First-principles data

HfSiO4 (I41/amd) / DD-RSH-CAM / calculated DD-RSH-CAM band gap 8.95 eV [experiment: HfSiO4 (amorphous): band gap 6.0 eV]